Calculated properties

We ran DFT-HSE06 on WOF3 (space group #63) and found that its density of states within about 0.2 eV of the Fermi level is 0.468 states/eV per atom.
When Zr5TiN6 (space group P-6m2) is calculated with DFT-r2SCAN, the formation energy is -1.85 eV per atom.
When VSnS2Se2 (space group #164) ((0001) in-plane biaxial strain of +1%) is calculated with HSE06+D3(BJ), the largest spin moment on one atom is 1.312 μB, the energy relative to the unstrained cell is 1.963 meV/atom and the mean in-plane stress, positive in tension is 1.504 GPa.
We ran DFT-HSE06 on MnIrCoSi (space group F-43m) (at 12 GPa) and found that its magnetic moment is 1.25 μB per atom.
We ran optB86b-vdW on Na2CdZrO4 (space group #82) and found that its electron effective mass is 0.56 electron masses.
When stannite-type CuMn2InSe4 (space group I-42m) (-2.25% biaxial strain in the (001) plane) is calculated with DFT-PBEsol, the magnetic moment is 0.00 μB per atom.
We ran PET-OMat-S (machine-learned potential) on Mo4AuC2As (space group #187) and found that its shear modulus (Hill average) is 71.02 GPa, its Young's modulus (Hill average) is 189.7 GPa, its elastic constant C11 is 275.6 GPa, its elastic constant C12 is 125.9 GPa, its elastic constant C13 is 164.4 GPa and its elastic constant C33 is 272.8 GPa.
When Al2In (space group #12) is calculated with optPBE-vdW, the volume is 21.2 Å³ per atom.
We ran DFT-r2SCAN on ordered Si0.5Ge0.5 (space group #4) and found that its density is 4.283 g/cm³, its mean distance to the nearest neighbour is 2.413 Å, its lattice constant a is 5.806 Å, its lattice constant b is 6.932 Å, its lattice constant c is 5.821 Å and its β of the conventional cell is 90.08 °.
We ran DFT (LDA) on GeSi2 (space group I-4m2) (+2.4% uniaxial strain along [001], other dimensions held) and found that its energy relative to the unstrained cell is 5.325 meV/atom and its uniaxial stress, positive in tension is 3.479 GPa.
When Lu2BiPO6 (space group #160) is calculated with DFT-PBEsol (remark: without LO-TO splitting), the highest zone-center phonon is 788 cm⁻¹.
We ran PET-MAD-S 1.6 (machine-learned potential) on Ba3SeTe2 (space group #164) and found that its formation energy is -2.24 eV per atom.
When Pb2CaBiBr2Cl (space group #123) is calculated with HISS, the density of states within about 0.2 eV of the Fermi level is 0.112 states/eV per atom, the shear modulus (Hill average) is 13.69 GPa, the Young's modulus (Hill average) is 36.08 GPa, the elastic constant C11 is 75.39 GPa, the elastic constant C12 is 15.22 GPa and the elastic constant C13 is 11.61 GPa.
When ZrMoP (space group #189) is calculated with DFT-HSE06, the formation energy is -1.14 eV per atom.
When GaAl5N3P3 (space group #156) is calculated with DFT-r2SCAN, the volume is 14.9 Å³ per atom.
When 1T-TiTe2 (same cell size and shape as TaTe2) is calculated with DFT (LDA), the density of states within about 0.2 eV of the Fermi level is 0.512 states/eV per atom and the mean Fermi velocity is 4.685 10⁵ m/s.